When Eu$_{3}$Ge$_{5}$ [Cmcm] is calculated with r²SCAN, the ΔE$_{f}$ is -0.7 eV atom⁻¹. We ran r²SCAN on FrSmSe$_{2}$O$_{8}$ [P$\bar{3}$] and found that its ΔE$_{f}$ is -1.7 eV atom⁻¹. We ran r²SCAN on RaMg2(AsO4)2 [R-3] and found that its ΔE$_{f}$ is -2.3 eV atom⁻¹. We ran r²SCAN+rVV10 on C$_{6}$H$_{17}$AsN$_{2}$O$_{5}$ [P$\bar{1}$] and found that its ΔE$_{f}$ is -0.5 eV atom⁻¹. We ran r²SCAN on CaY2Zr3N6 [C2/m] and found that its ΔE$_{f}$ is -1.9 eV atom⁻¹. When Co$_{2}$FeCr [Imm2] is calculated with r²SCAN, the ΔE$_{f}$ is 0.1 eV atom⁻¹. When UY$_{3}$Li$_{4}$Se$_{8}$ [R$\bar{3}$m] is calculated with r²SCAN, the ΔE$_{f}$ is -1.9 eV atom⁻¹. When CaNi6Sb4 [P-6m2] is calculated with r²SCAN, the ΔE$_{f}$ is -0.3 eV atom⁻¹.